Computed values

Compound & System & Method & Remark & Result \\
\hline
InAlP2 (P-4m2) with Cd on 6.25% of the Al sites (6.8×10²⁰ cm⁻³) & ordered alloy, periodic array of neutral dopants, at the undoped r2SCAN lattice, no spin-orbit coupling & HSE06 on r2SCAN geometries & not checked against measurements & hole Fermi energy measured down from the top of the valence band 0.182 eV; energy difference between the conduction band edge and the Fermi level (E$_c$ − E$_F$) 2.407 eV \\
BAs (F-43m) with C on 6.25% of the As sites (2.3×10²¹ cm⁻³) & periodic array of neutral dopants, at the undoped r2SCAN lattice, no spin-orbit coupling & r²SCAN & not checked against measurements & Fermi level position below the VBM in a rigid-band model of the undoped host with the same number of holes 0.596 eV; N(E$_F$) of the undoped host with rigid bands at the same hole concentration 6.4e+21 per eV per cm³ \\